Simulation summary

| crystal | symmetry | system | method | result |
|---|---|---|---|---|
| YRhO$_{3}$ | Cmcm | - | r2SCAN+rVV10 | density 7.19 g/cm³; cohesive energy 6.20 eV/atom |
| Rb2BeSiO4 | F-43m | - | r²SCAN | formation energy -2.63 eV/atom |
| NiTe$_{3}$ | Pnnm | - | r2SCAN+rVV10 | volume 25.0 Å³/atom |
| LiSbSeS | Pnma | - | r2SCAN+rVV10 | volume 23.4 Å³/atom |
| (10$\bar{2}$) Ti$_{3}$NbGaGe$_{7}$ surface | C2 | - | r²SCAN | work function 4.31 eV |
| CuAl$_{3}$O$_{6}$ | R$\bar{3}$ | - | r²SCAN | density 4.57 g/cm³; energy above competing phases 45 meV/atom; cohesive energy 5.76 eV/atom |
| CsB4O6 | R-3 | - | r2SCAN, quasi-harmonic to first order | mean linear thermal expansion at 300 K by r2SCAN 10.9 10⁻⁶/K; mean Grüneisen parameter at 300 K by r2SCAN 0.66; thermal pressure coefficient at 300 K by r2SCAN 1.13 MPa/K; thermal expansion along a at 300 K by r2SCAN 0.5 10⁻⁶/K; thermal expansion along b at 300 K by r2SCAN 0.5 10⁻⁶/K; thermal expansion along c at 300 K by r2SCAN 31.5 10⁻⁶/K |
| LaSiO$_{3}$ | P2$_{1}$/c | no spin | r²SCAN | volume 17.7 Å³/atom |
| ScZrBi$_{2}$ | P$\bar{6}$m2 | - | r2SCAN+rVV10 | volume 26.8 Å³/atom |
| TiSi$_{11}$N$_{16}$ | Pm | - | HSE | formation energy -1.18 eV/atom |
| ScHf$_{6}$N$_{9}$ | P$\bar{3}$1m | - | HSE | calculated band gap with spin-orbit coupling 2.33 eV |
| MoGa6Al7Sb6As7Se | P1 | - | HSE | calculated band gap 0.49 eV |